First-principles data

CaPuTe2 (space group P-3m1) by r2SCAN+rVV10 → Pu-projected spin moment magnitude from a calculation with spin-orbit coupling 5.18 μB, total spin moment (SOC included) 5.72 μB per formula unit
AgSb2S4 (space group #15) by r²SCAN → ⟨V_Bader⟩(Ag) 22.8 Å^3, ⟨V_Bader⟩(Sb) 19.4 Å^3, ⟨V_Bader⟩(S) 27.3 Å^3
KAuC2 (space group #123) by r²SCAN → m*_DOS (electrons) 1.0 m_e, effective DOS N_c (T = 300 K) 2.7e+19 per cm³, E_CB2 − E_CB1 1.72 eV, hole effective mass m_h* 0.81 m_e, hole DOS effective mass 2.5 m_e, VB effective density of states at 300 K 9.8e+19 per cm³
Sr2Ir4GeAs3 (space group #115) by r²SCAN → elastic tensor component C11 206 GPa, elastic tensor component C12 104 GPa, elastic tensor component C13 107 GPa, elastic tensor component C33 226 GPa, elastic tensor component C44 67.3 GPa, elastic tensor component C66 56.0 GPa
ScRu2Al2 (space group #127) by r²SCAN → average volume per atom 15 Å3/atom
Sc2Ru3Al (space group Cmmm) by r²SCAN → density of electronic states at ε_F 0.77 per eV per atom
Mn12O7F17 (space group #1) by r2SCAN+U shifted to the HSE06 gap → index of refraction at 41° to the b-axis for a wavelength of 589 nm 1.86, refractive index for 589 nm light polarised at an angle of 22° to the a-axis 1.89, n (λ = 589 nm, E at 48° to c) 2.50
Hf3Pd4In2 (space group #164) by r²SCAN → formation enthalpy -0.6 eV atom⁻¹
MnB2 (space group Pmmn) by r²SCAN → average net Bader charge per Mn atom 0.70 e, average net Bader charge per B atom -0.35 e
Ca3ZnAl4 (space group #59) by r²SCAN → absorption cross section per particle volume (C_abs/V) for a small sphere immersed in water, 400 to 700 nm 15 μm²/μm³, absorption cross section per particle volume (C_abs/V) for a small sphere immersed in water, 700 to 1350 nm 4.3 μm²/μm³
CoSn(BO3)2 (space group #148) by r2SCAN+U → VB effective density of states at 300 K 8.2e+20 per cm³, VB1–VB2 splitting in the spin channel of the VBM 0.07 eV, depth of the opposite-spin valence-band top below the VBM 0.13 eV
ScMg2Ru (space group #71), 99Ru Mössbauer spectrum by r²SCAN → isomer shift (IS) at the Ru site relative to Ru metal -0.28 mm/s, quadrupolar coupling constant at the Ru nucleus 0.81 mm/s, electric field gradient V_zz at Ru 10.5 ×10²¹ V/m², (V_xx − V_yy)/V_zz at the Ru site 0.14
K2NaVBr6 (space group Fm-3m) by HSE → largest magnitude of the magnetisation integrated over one V-centred atomic sphere 1.83 μB
La2Au4AlSi3 (space group #115) by r²SCAN → La-5d N(E_F) per eV per La atom 0.47, La-4f N(E_F) per eV per La atom 0.096, Au-5d N(E_F) per eV per Au atom 0.092, Al-3p N(E_F) per eV per Al atom 0.24, Si-3p N(E_F) per eV per Si atom 0.29
CaMgZn2H8 (space group #147) by r²SCAN → shortest Zn–H distance 1.62 Å, shortest Mg–H distance 1.92 Å, shortest Ca–H distance 2.49 Å
MgAgGa (space group #189) by r²SCAN → Ag-4d N(E_F) per eV per Ag atom 0.041, Ga-4s N(E_F) per eV per Ga atom 0.067, Ga-4p N(E_F) per eV per Ga atom 0.45